DFT results

* HfTi2Cr2N5 (space group R3m): SevenNet-l3i5 (machine-learned potential) lowest optical-branch frequency at the BZ center (negative for an imaginary mode) 34.15 1/cm
* TaNb2WC4 (space group R3m): PET-OMAD-S (machine-learned potential) lowest optical-branch frequency at the BZ center (negative for an imaginary mode) 77.07 1/cm